## gas-phase DEA reaction CH2FBr + e⁻ → CH2F⁻ + Br
r²SCAN-D4//ωB97X-D3(BJ) results
remark: not checked against measurements
0 K thermochemical limit for the reaction: 2.85 eV

## α-alumina, Va(Al)–C(Al) center, q = -3, point group C3
PBEsol at r²SCAN's lattice results
average C–O bond length over 3 bonds to the defect C: 1.385 angstrom

## amorphous In-Ga-Zn oxide (In:Ga:Zn = 2:1:1), In atom (bonded to 5 O at 2.07 to 2.32 Å) (the higher in coupling of 2 such), defect-free, quenched sample 7
r²SCAN with semicore states results
remark: such values missed their lab check, which had only other elements; a learned potential made the glass; the sign means little, as η is near 1
C_Q(¹¹⁵In): 100 MHz

## the reaction RhO(cod)* → Rh(cod)* + O* on Rh(111), cod: 1,5-cyclooctadiene
optB88-vdW//rev-vdW-DF2 results
remark: this method puts whole depositions too far uphill
energy of reaction with all species adsorbed separately: -0.12 eV

## amorphous SiOCN with 11% H (modelled as Si40O40N18C10H14), reaction Si-C + HF → Si-F + H-C of one molecule with one Si-C bond, at one 1.86 Å bond picked as typical, with the attacked Si bonded to 2 O, 1 N and 1 C, and the leaving C to 2 H and 2 Si at angles of 109°, 110° and 112° to the bond, at the transition state
r²SCAN+rVV10 results
remark: the glass is a bond-switching model
partial-Hessian imaginary frequency (remaining host atoms fixed): 651 cm⁻¹
distance between the attacked Si and the leaving C: 2.07 angstrom
Si···F separation of the attacked centre and the guest molecule's F: 1.93 angstrom
interatomic distance between the reacting molecule's F and the migrating H: 1.21 angstrom
d(C_leaving–H_transferred): 1.30 angstrom

## SiCO glass without hydrogen (carbon content 9 at.%, represented by Si42C10O64), one N2 molecule, one amorphous cell, at its Si10C1O9 ring bottleneck, nearest atom 2.35 Å from the center in the gas-free matrix, minimum penetrant–matrix distance N–O 2.56 Å
r²SCAN+rVV10 results
remark: not checked against measurements; the glass is a bond-switching model; for the intact gas, which may also react with the glass
activation energy for permeation, from the gas phase to the top of the easiest path through the glass: 0.61 eV
diffusion activation energy ED (maximum along the most favourable pathway through the glass, measured from the most stable site): 0.92 eV
ZPE correction to the permeation barrier: 0.05 eV

## Ruddlesden-Popper Sr4Ti3O10 with 2 Al for Ti and 1 O vacancy in 2 formula units, lowest arrangement found, stress-free, space group Amm2, the ideal Ruddlesden-Popper cell's axes a ≤ b, single domain at 0 K and fixed strain
r²SCAN+rVV10 with PBEsol's Born charges and ε∞ results
remark: this method missed its lab check
dielectric constant along b between fields of ±1 MV/cm: 44.7
field-induced polarization along b at 1 MV/cm: 3.87 μC/cm2
ESD at 1 MV/cm along b: 1.91 J/cm³

## HF/H3O⁺ pathway for Si–O cleavage of the SiO_xN_y model cluster Si(NHSiH3)(OSiH3)(OH)-OSiH3 in water, 3 more waters included explicitly, 1 mol dm⁻³ etchant with its components already associated, proceeds associatively
LC-ωPBE-D3(BJ)/SMD//B3LYP-D4 results
remark: this method missed its lab check
maximum Gibbs energy rise from the reactants or any minimum to a later transition state at 25 °C: 41.5 kJ mol⁻¹
base-10 logarithm of the per-bond Eyring rate in s⁻¹ at 25 °C and a pre-associated etchant concentration of 1 mol L⁻¹: 5.5

## O vacancy near the interface of SiO2 on a Si0.75Ge0.25(110) layer strained to the Si lattice, distance to interface 2 = 5.5 Å, in a-SiO2, Si coordination number 2
TASK results
remark: one site in one model; not converged with the cell's size; the same calculation in HSE06 missed its lab check
effective correlation energy U for defect charge q = +1: -1.14 eV

## cubic titanium nitride in Fm-3m, relaxed [100] tensile loading at a fixed hydrostatic pressure of −2 GPa, stress and strain measured from equilibrium at that pressure
r2SCAN meta-GGA results
min. phonon freq. (7.5% tensile strain, small-supercell q-points, excl. Γ acoustic modes, imaginary if < 0): -0.62 THz

## initially bare wurtzite ZnO(10-10), after replacing 3.0 O per nm² by S, reaction O(surface) + H2S(g) → S(surface) + H2O(g), 1.34 nm² cell
r²SCAN+rVV10 results
remark: not checked against measurements
integral reaction energy at this coverage, averaged from zero coverage: -1.21 eV
mean ΔE_rxn from 1.5 nm⁻² up to this coverage: -1.20 eV

## low-density a-InGaZnO4 model with ρ = 5.53 g·cm⁻³, O atom (bonded to 3 In at 2.11 to 2.13 Å), non-defective cell, melt-quench realization 7
r2SCAN meta-GGA results
remark: such values missed their lab check; a learned potential made the glass
¹⁷O C_Q: 5.34 MHz
η (EFG): 0.39

## Cu in Fm-3m, W-C pair (W on Cu's site and interstitial C), 108-site supercell
r2SCAN meta-GGA results
d(W–C) in the lowest-energy structure found: 1.90 angstrom

## polar orthorhombic (Pca21) ZrO2 with Ga on 3.12% of the cation sites and Nb on 3.12% of the cation sites, stress-free, one quasi-random Zr30GaNbO64 cell, single domain, axis 1 the long one and 3 along the polarization as counted from fluorite
DFT (PBEsol) results
remark: not checked against measurements
piezoelectric tensor component e33: -1.68 C m⁻²
piezoelectric tensor component e31: -2.00 C m⁻²
piezoelectric tensor component e32: -1.99 C m⁻²
piezoelectric tensor component e15: -0.32 C m⁻²
piezoelectric tensor component e24: 0.84 C m⁻²

## otherwise H-passivated Si(001)-2×1 surface with non-rebonded SB steps, reaction SiCl2(g) → SiCl2* (addition to dangling bonds; the Si atom bridges the two sites) at two neighbouring atoms of a step's edge (bare Si and bare Si), 4.73 nm² supercell
r²SCAN+rVV10 results
remark: not checked against measurements
product energy referenced to the separated reactants: -2.46 eV

## the aqueous equilibrium [WF5(H2O)] + F⁻ ⇌ [WF6]⁻ + H2O
ωB97M-V/SMD//B3LYP-D4 with no outer waters results
remark: this method missed its lab check; the method's mean absolute error on like measurements is 8.1 log units
log10 of the complex formation constant at 25 °C: 24.1
standard reaction Gibbs energy at 25 °C: -137.3 kJ mol⁻¹

## gaseous MoBr2(CO)3, name: dibromotricarbonylmolybdenum
r²SCAN-D4//ωB97X-D3(BJ) results
remark: not checked against measurements; a ground state's spin is unsure
vertical IP: 8.56 eV
first adiabatic ionization energy: 8.36 eV
vertical electron affinity EA_v: 2.47 eV
EA_ad: 3.36 eV

## amorphous In-Ga-Zn-O (In:Ga:Zn = 4:1:1), O atom (neighbours In at 2.06 Å (which has 5 O), In at 2.10 Å (5 O), In at 2.13 Å (5 O); 2.61 Å from the defect) at an O vacancy (charge 0; the missing O was bonded to 2 In and 2 Ga; nearest metals Ga at 1.5 Å, Ga at 1.7 Å, In at 2.3 Å, In at 2.4 Å and Ga at 3.4 Å)
HSE06 on r²SCAN geometries results
remark: such values missed their lab check; a learned potential made the glass; the structure isn't a minimum in HSE06
¹⁷O C_Q: 4.78 MHz
η (EFG): 0.24

## reaction Al(CH3CH(CH2)CH3)2(Cp)* → Al(CH3CH(CH2)CH3)(Cp)* + CH3CH(CH2)CH3* on Al-terminated RuAl(100)
rev-vdW-DF2 results
Al-C bond length in the transition state (breaking bond): 3.58 angstrom
transition-state imaginary-mode wavenumber with immobile slab atoms, sign dropped: 61 cm⁻¹
total net Bader charge of the adsorbed species in the TS geometry: -2.21 e
ZPE correction to the forward barrier: -0.02 eV

## bare NiAl(110), C atom (bonded to N and 2 C; 3.2 Å above the adsorbate-free surface's top heavy atom) of intact adsorbed benzotriazole, coverage 1.08 per nm²
r²SCAN ΔSCF on r²SCAN+rVV10 geometries results
remark: not checked against measurements
core-level C 1s binding-energy shift (relative to C bonded to N and 2 C in gaseous benzotriazole, 1.38, 1.40 and 1.41 Å from its heavy neighbours, after adding the adsorbate-free surface's work function): -0.36 eV
initial-state part of the C 1s shift (relative to C bonded to N and 2 C in gaseous benzotriazole, 1.38, 1.40 and 1.41 Å from its heavy neighbours, after adding the adsorbate-free surface's work function): 2.07 eV
final-state (screening) part of the C 1s shift (relative to C bonded to N and 2 C in gaseous benzotriazole, 1.38, 1.40 and 1.41 Å from its heavy neighbours, after adding the adsorbate-free surface's work function): -2.43 eV

## Hf0.5Zr0.5O2, tetragonal, S.G. P42/nmc, 6.25% of cation sites occupied by Ti, -1% biaxial strain relative to the polar phase's (001) plane, lowest-energy orientation for this phase, one Hf15Zr15Ti2O64 SQS cell
DFT-LDA results
remark: the same calculation in r2SCAN+rVV10 missed its lab check; functionals disagree widely
one third of the trace of the static dielectric tensor at fixed strain: 49.5
clamped static out-of-plane κ for a fourfold axis lying in the film plane: 68.4
lowest principal static κ at fixed strain: 19.7
middle principal static relative permittivity at fixed strain: 50.9
highest principal component of the static clamped-strain permittivity: 77.8

## amorphous HfO2 with 6.7 OH/nm², bis(cyclopentadienyl)dimethylhafnium adsorbed on a full inhibitor layer of butanethiol (bound by BuSH + OH* → C4H9S* + H2O; 3.3 per nm²), surface cell area 1.19 nm²
ωB97M-V//r²SCAN+rVV10 results
remark: not checked against measurements; one patch of a glass that a learned potential made
molecular adsorption energy (negative if bound): -0.87 eV

## bare molybdenum(110) versus amorphous Ta2O5, OH coverage 4.7 nm⁻², initial uptake of Mo(C6H6)2 with no inhibitor, P_prec = 10 Pa
transition-state theory on rev-vdW-DF2//r²SCAN+rVV10 (no better than guessing on published processes) results
remark: this method missed its lab check on sticking probabilities; first steps on ideal surfaces, not a film's selectivity; one patch of a glass that a learned potential made; the limits are for a further step that takes 1 s or no time; the slab has a lower form; this approach missed its lab check on selectivity; uptake on Mo(110) may be too high; uptake on Ta2O5 may be too low
log10 uptake-rate ratio, Mo(110) over Ta2O5, at 250 °C (lower bound): 7.4
log10 uptake-rate ratio, Mo(110) over Ta2O5, at 350 °C (lower bound): 7.0
upper bound on log10 of the uptake-rate ratio, Mo(110) to Ta2O5, at 250 °C: 9.5
upper bound on log10 of the uptake-rate ratio, Mo(110) to Ta2O5, at 350 °C: 10.9

## gas-phase reaction Hf(N(CH3)2)4 + Si(NH2)4 → Hf(NHSi(NH2)3)(N(CH3)2)3 + HN(CH3)2, second reactant: a molecular model of an amino group; surface modeled: silicon nitride
ωB97M-V//ωB97X-D3(BJ) results
remark: not checked against measurements; another of the model's groups binds in the highest saddle, which may lie too low
activation enthalpy at 298 K relative to the separated reactants on the singlet surface: -36.1 kJ mol⁻¹